Q: What does r²SCAN give for rhombohedral V2AlC in #166?
A: The theoretical E_gap is 0.00 eV.
In experiments on V2AlC (MAX phase), the band gap is 0 eV (metallic, no gap).